First-principles data

1. AlGaO₃ [R3m], (0001) plane strained biaxially by +1.5%: rev-vdW-DF2 lowest q = 0 optical phonon frequency ν_opt (minus sign if imaginary) 149.4 cm⁻¹
2. rhombohedral elemental antimony, +2% (10-10) biaxial strain, out-of-plane dimension fixed: DFT-PBEsol orientationally averaged ρλ figure of merit 76.76 10⁻¹⁶ Ω m², ΔE vs. the undeformed cell 7.087 meV atom⁻¹, average in-plane stress (tensile positive) 1.836 GPa
3. antifluorite Li2Se [Fm-3m]: PBE0 computed Eg^dir 5.174 eV
4. NbTaN2 [P-3m1]: DFT-r2SCAN formation energy from the elements -1.10 eV atom⁻¹
5. orthorhombic silicon(IV) sulfide [Ibam], ε_[100] = +2.4%, uniaxial: PBEsol on HSE06 bands + spin-orbit coupling μn (directional avg., T = 300 K) 68.99 cm²/(V s), electron mobility along the stress direction at 300 K 83.06 cm²/(V s), average electron mobility perpendicular to the stress at 300 K 61.95 cm²/(V s), directionally averaged hole mobility at 300 K 27.84 cm²/(V s), μh along the stress axis at 300 K 35.80 cm²/(V s), average hole mobility perpendicular to the stress at 300 K 23.86 cm²/(V s)
6. K₃CsF₄ [Pm-3m]: DFT-PBEsol Voigt–Reuss–Hill shear modulus 14.91 GPa, E_VRH 38.41 GPa, frequency of the highest optical mode at Γ in the computed cell 240.7 cm⁻¹, mixing enthalpy with respect to Fm-3m CsF and Fm-3m KF 45.90 meV atom⁻¹, polycrystalline Poisson's ratio ν (Hill average) 0.288, longitudinal sound speed in the polycrystalline material 3.962 km s⁻¹
7. GeC [R-3m]: PBE+D3 electron effective mass 0.30 m0
8. wolfram (W): DFT-PBEsol compression modulus 326 GPa [measured: bulk modulus 323.2 GPa (bcc)]
9. RhRu₃ [Pm-3m]: optB86b-vdW volume 13.6 Å³ per atom
10. wurtzite boron monophosphide [P6₃mc], at 2 gigapascals: DFT-PBEsol compression modulus 177 GPa [measured: BP (F-43m) at ambient pressure: bulk modulus 173 GPa]
11. CuAu-ordered GaAlAs2 [P-4m2], -0.8% uniaxial strain along [001]: AM05 harmonic mean of the directional hole effective masses 0.161 m0, ΔE vs. the undeformed cell 0.361 meV atom⁻¹, uniaxial tensile stress (negative in compression) -0.597 GPa
12. CuPt₂ [P-3m1], same cell size and shape as Al₂Cu: DFT-PBEsol bulk resistivity × MFP, basal plane 5.152 10⁻¹⁶ Ω m², ρ × λ parallel to the c axis 5.700 10⁻¹⁶ Ω m²